Simulation summary

Formula; Symmetry; Functional; Result
Ru₅Ni₂Al₇; No. 123; DFT-PBEsol; "lattice constant a 2.973 Å; lattice constant c 20.29 Å"
ScCuAgAl₃; No. 194; PET-OMAD-S (machine-learned potential); "shear modulus (Hill average) 59.66 GPa; Young's modulus (Hill average) 149.2 GPa; highest zone-centre vibration of the computed cell 488.6 cm⁻¹; Poisson's ratio (Hill average) 0.251; longitudinal speed of sound in a polycrystal 6.009 km/s; transverse speed of sound in a polycrystal 3.466 km/s"